When BeZnS2 (No. 160) (under biaxial strain of +1% in the (0001) plane) is calculated with LDA, the m_h* (harmonic average over directions) is 0.465 m_e. We ran LAK on GeSnO4 (No. 187) (remark: doubtful) and found that its m_h* (harmonic average over directions) is 4.999 m_e. We ran r2SCAN on LaPb2TaO6 (C2/m) and found that its m_h* (harmonic average over directions) is 0.884 m_e. When Ga2AlB3N6 (No. 146) (P = 1.5 GPa) is calculated with rev-vdW-DF2, the m_h* (harmonic average over directions) is 1.130 m_e. When Zn2SSe (P3m1) (-3.6% biaxial strain in the (0001) plane, other dimensions held) is calculated with PBEsol, the m_h* (harmonic average over directions) is 0.370 m_e, the E_strain is 33.03 meV/atom and the mean in-plane normal stress in the tension-positive convention is -7.229 GPa. We ran revTPSS on tetragonal potassium hexafluoroantimonate(V) (No. 132) (P = 2.5 GPa) and found that its m_h* (harmonic average over directions) is 5.385 m_e. We ran LDA on LaBiAl2O6 (P42/mcm) and found that its m_h* (harmonic average over directions) is 1.210 m_e and its energy relative to the ordered I-42m structure is 2.729 meV/atom. When Bi2FeAlO6 (R3) is calculated with r2SCAN (remark: not the ground state; doubtful), the m_h* (harmonic average over directions) is 4.227 m_e. When goethite (HFeO2) (Pnma) (+2% biaxial strain in the (010) plane) is calculated with PBE (remark: doubtful), the m_h* (harmonic average over directions) is 1.545 m_e. When BaSi6N8 (No. 44) (under biaxial strain of +1% in the (100) plane) is calculated with r2SCAN, the m_h* (harmonic average over directions) is 1.608 m_e, the E_strain is 2.645 meV/atom and the mean in-plane normal stress in the tension-positive convention is 3.786 GPa. When ScIn2Al2N5 (No. 160) is calculated with MS2, the m_h* (harmonic average over directions) is 0.776 m_e. We ran PBE on WMoTe4 (No. 9) and found that its m_h* (harmonic average over directions) is 1.448 m_e. When Sr2BiTaO6 (No. 25) is calculated with rev-vdW-DF2 (remark: doubtful), the m_h* (harmonic average over directions) is 1.166 m_e. We ran PBE on PbGe2SiO8 (C2) (+1% uniaxial strain along [100], other dimensions held) (remark: doubtful) and found that its m_h* (harmonic average over directions) is 4.451 m_e. We ran PBE+D3(BJ) on Sn2SSe3 (P2/m) (+3.6% biaxial strain in the (001) plane, other dimensions held) and found that its m_h* (harmonic average over directions) is 0.529 m_e, its E_strain is 25.06 meV/atom and its mean in-plane normal stress in the tension-positive convention is 4.171 GPa. When Sr2HfTiO6 (No. 123) is calculated with PBE (remark: doubtful), the m_h* (harmonic average over directions) is 1.283 m_e. We ran PBE on Hf3SnO8 (No. 10) (P = 3 GPa) and found that its m_h* (harmonic average over directions) is 1.826 m_e. We ran PBE on KCu2VSe4 (No. 40) and found that its m_h* (harmonic average over directions) is 0.886 m_e. When Te2SiO6 (No. 14) is calculated with LDA, the m_h* (harmonic average over directions) is 1.566 m_e. We ran PBEsol on BaSrZr2O6 (No. 25) ([010] axis strained uniaxially by -1%) (remark: doubtful) and found that its m_h* (harmonic average over directions) is 1.369 m_e. We ran PW91 on LaLuO3 (P21/m) (remark: doubtful) and found that its m_h* (harmonic average over directions) is 3.937 m_e. We ran optB88-vdW on Sc2Ge2Se5 (P-3m1) and found that its m_h* (harmonic average over directions) is 0.590 m_e. When NaAuRe2O8 (No. 82) (P = 3 GPa) is calculated with r2SCAN (remark: doubtful), the m_h* (harmonic average over directions) is 4.389 m_e. When a nanosheet of PbGeO2 is calculated with PBE, the m_h* (harmonic average over directions) is 1.853 m_e.